{"formula": "SiHI3 adsorbed on Ni-terminated δ-Ni2Si(100) (axes b < a < c)", "xc": "r2SCAN+rVV10//rev-vdW-DF2", "remark": "the same calculation in rev-vdW-DF2 missed its lab check; some starts fell apart, so it may be short-lived", "adsorption energy (negative values indicate binding) [eV]": -2.61, "formation energy relative to HI(g), SiH4(g) and H2(g) [eV]": -4.71}
{"formula": "ZrCl4 adsorbed on bare Ge(100), with buckled dimers (p(2×2))", "case": "coverage 0.78 per nm², intact", "xc": "HSE06-D3//r2SCAN+rVV10", "remark": "the same calculation in r2SCAN+rVV10 missed its lab check", "E_ads (negative for stable adsorption) [eV]": -1.49}
{"formula": "adsorbed O3 on β-Si3N4(0001) with surface densities of 6.0 nm⁻² NH2 and 6.0 nm⁻² NH", "case": "coverage 0.67 per nm², intact", "xc": "HSE06-D3//r2SCAN+rVV10", "remark": "not checked against measurements; the program warned about an electronic state; the gap nearly closes, so it's sensitive to the cell and method; at best metastable, as a reacted form is lower in r2SCAN+rVV10", "E_ads (negative for stable adsorption) [eV]": -0.18}
{"formula": "clean α-Al2O3(0001) with an adsorbed Cl atom", "case": "coverage 0.73 per nm²", "xc": "r2SCAN+rVV10", "remark": "not checked against measurements; the gap nearly closes, so it's sensitive to the cell and method", "E_ads (negative for stable adsorption) [eV]": -1.90, "adsorption energy relative to ½ Cl2 [eV]": -0.59}
{"formula": "SiH4 adsorbed on an α-cristobalite SiO2(101) slab carrying 4.9 Cl per nm²", "case": "coverage 0.61 per nm², intact", "xc": "RPA@PBEsol//r2SCAN+rVV10", "remark": "not checked against measurements", "E_ads (negative for stable adsorption) [eV]": -0.15}
{"formula": "PhSH adsorbed on diamond(100)-(2×1), with one H on each dimer atom", "case": "coverage 0.99 per nm², intact", "xc": "HSE06-D3//r2SCAN+rVV10", "remark": "not checked against measurements", "E_ads (negative for stable adsorption) [eV]": -0.56}
{"formula": "HF adsorbed on Si(100)-(2×1) with one NH2 and one H per dimer, all NH2 on the same side of the row", "case": "coverage 0.85 per nm², intact", "xc": "r2SCAN+rVV10", "remark": "not checked against measurements", "E_ads (negative for stable adsorption) [eV]": -0.79}
{"formula": "H2 on Mo(110) with 2.7 preadsorbed CH2CHCH2 per nm²", "case": "1.12 nm² cell", "xc": "RPBE//rev-vdW-DF2", "remark": "the same calculation in rev-vdW-DF2 missed its lab check on clean surfaces", "adsorption energy (negative values indicate binding) [eV]": -0.17}
{"formula": "SiCl3CH3 adsorbed on the Si-terminated (10-11) surface of hexagonal MoSi2", "xc": "optB88-vdW//rev-vdW-DF2", "remark": "the same calculation in rev-vdW-DF2 missed its lab check", "adsorption energy (negative values indicate binding) [eV]": -0.58, "formation energy relative to CH4(g), SiH4(g), HCl(g) and H2(g) [eV]": -3.04}
{"formula": "CHCOH* on Ni(111)", "xc": "rev-vdW-DF2", "remark": "this method missed its lab check", "adsorption energy (negative values indicate binding) [eV]": -3.28, "formation energy relative to CH4(g), H2O(g) and H2(g) [eV]": 2.22}
{"formula": "NH on the bare (101) surface of anatase TiO2", "case": "coverage 0.86 per nm², intact", "xc": "r2SCAN+rVV10", "remark": "not checked against measurements; a bond of the surface opens", "E_ads (negative for stable adsorption) [eV]": -1.84}
{"formula": "NH3 adsorbed on Ru(0001), with a full layer of H in fcc hollows", "case": "coverage 0.99 per nm², intact", "xc": "RPA@PBEsol//r2SCAN+rVV10", "remark": "not checked against measurements", "E_ads (negative for stable adsorption) [eV]": -0.20}
{"formula": "TaF5 on unpassivated TiN(100)", "case": "coverage 0.86 per nm², intact", "xc": "r2SCAN+rVV10", "remark": "this method missed its lab check; counts from the monomer, though the vapour can be largely dimers", "E_ads (negative for stable adsorption) [eV]": -3.86}
{"formula": "CoCp2 adsorbed on a free monolayer of MoS2", "case": "coverage 0.72 per nm², intact", "xc": "rev-vdW-DF2//r2SCAN+rVV10", "remark": "not checked against measurements; the gap nearly closes, so it's sensitive to the cell and method", "E_ads (negative for stable adsorption) [eV]": -0.74}
{"formula": "Al(N(CH3)2)2(acac) adsorbed on Al-terminated RuAl(100)", "case": "acac: acetylacetonate", "xc": "rev-vdW-DF2", "remark": "this method missed its lab check", "adsorption energy (negative values indicate binding) [eV]": -3.39, "reaction energy of formation from solid aluminum and the gases CH4, H2O, NH3 and H2 [eV]": 3.41}
{"formula": "Ni(iPr-dad)2 adsorbed on Si-terminated NiSi2(111)", "case": "iPr-dad: 1,4-diisopropyl-1,4-diazabutadiene", "xc": "RPBE//rev-vdW-DF2", "remark": "the same calculation in rev-vdW-DF2 missed its lab check", "adsorption energy (negative values indicate binding) [eV]": 0.45, "formation energy w.r.t. Ni(s) + CH4(g) + NH3(g) + H2(g) [eV]": 19.95}
{"formula": "SiCl4 adsorbed on fluorinated monoclinic HfO2(-111), with 18.3 F per nm²", "case": "coverage 0.76 per nm², intact", "xc": "ωB97M-V//r2SCAN+rVV10", "remark": "not checked against measurements; the surface is metastable, as it has a lower form", "E_ads (negative for stable adsorption) [eV]": -0.50}
{"formula": "CHCF adsorbed on Ir(111)", "xc": "rev-vdW-DF2", "remark": "this method missed its lab check", "adsorption energy (negative values indicate binding) [eV]": -3.73, "formation energy relative to CH4(g), HF(g) and H2(g) [eV]": 2.20}
{"formula": "MoF6 adsorbed on 4H-SiC(0001) with monolayer H termination of the top Si atoms", "case": "coverage 1.02 per nm², intact", "xc": "RPBE-D3//r2SCAN+rVV10", "remark": "not checked against measurements; the gap nearly closes, so it's sensitive to the cell and method", "E_ads (negative for stable adsorption) [eV]": -0.26}
{"formula": "pyridine adsorbed on hydroxylated wurtzite ZnO(0001), with 5.6 bridging OH per nm²", "case": "coverage 0.92 per nm², intact", "xc": "rev-vdW-DF2//r2SCAN+rVV10", "remark": "not checked against measurements; the slab has an unscreened polarization field; a bond of the surface opens", "E_ads (negative for stable adsorption) [eV]": -0.72}
{"formula": "atomic F adsorbed on Si-terminated MnP-type RhSi(011) (axes b < a < c)", "xc": "RPBE//rev-vdW-DF2", "remark": "the same calculation in rev-vdW-DF2 missed its lab check", "adsorption energy (negative values indicate binding) [eV]": -5.09, "formation energy with HF(g) and H2(g) as reference states [eV]": -1.41}
{"formula": "WF6 on the fluorinated rutile SnO2(110) surface carrying 4.7 terminal and 4.7 bridging F atoms per nm²", "case": "coverage 0.78 per nm², intact", "xc": "HSE06-D3//r2SCAN+rVV10", "remark": "not checked against measurements; depends on the slab's thickness", "E_ads (negative for stable adsorption) [eV]": -0.41}
{"formula": "AlHF2 adsorbed on Al/Ir-terminated IrAl(110)", "xc": "rev-vdW-DF2", "remark": "this method missed its lab check; a bond is so stretched that an adsorbate may be little more than its pieces", "adsorption energy (negative values indicate binding) [eV]": -3.04, "E_form (ref. Al(s), HF(g), H2(g)) [eV]": -5.25}
{"formula": "N(CH3)3 adsorbed on the Al-terminated Al3Ti(110) surface", "xc": "r2SCAN+rVV10//rev-vdW-DF2", "remark": "the same calculation in rev-vdW-DF2 missed its lab check", "adsorption energy (negative values indicate binding) [eV]": -1.13, "formation energy relative to CH4(g), NH3(g) and H2(g) [eV]": 1.83}